DFT results

- GeSi [I4/mmm]: r²SCAN average DOS within approximately ±0.4 eV of the Fermi level 0.444 states/eV per atom
- CdSnSe2 [C2/m]: DFT-LDA average DOS within approximately ±0.4 eV of the Fermi level 0.194 states/eV per atom
- Ti2CoPtNi2Zn2 [C222]: HSE average DOS within approximately ±0.4 eV of the Fermi level 0.323 states/eV per atom, frequency of the highest optical mode at Γ in the computed cell 312.7 1/cm, E_mix (ref. TiPtNiZn and TiCoNiZn, both I-4m2) 19.28 meV per atom
- InAlBSb3 [Cm]: HISS average DOS within approximately ±0.4 eV of the Fermi level 0.042 states/eV per atom